First-principles data

With vdW-DF, we obtain for VSn₂S₅Se in Cm a near-Fermi-level density of states (DOS, window half-width ≈ 0.2 eV) of 0.369 states/eV per atom, a spin polarization near EF of 85.75 % and a maximum site-projected spin moment of 1.117 Bohr magnetons.
With r2SCAN+rVV10, we obtain for the (10-10) surface of Ni6Cu3Sn2Sb in P-3m1 (7.2 Å film) (remark: doubtful) a near-Fermi-level density of states (DOS, window half-width ≈ 0.2 eV) of 0.674 states/eV per atom.
Calculations on the (100) surface of SrAg2Zn2 in P4/nmm (6.7 Å film) with DFT-PBEsol yield a near-Fermi-level density of states (DOS, window half-width ≈ 0.2 eV) of 0.419 states/eV per atom.
Calculations on Ti2Sn in I4/mmm with DFT (r2SCAN) yield a near-Fermi-level density of states (DOS, window half-width ≈ 0.2 eV) of 1.077 states/eV per atom and a mean Fermi speed of 1.862 10⁵ m/s.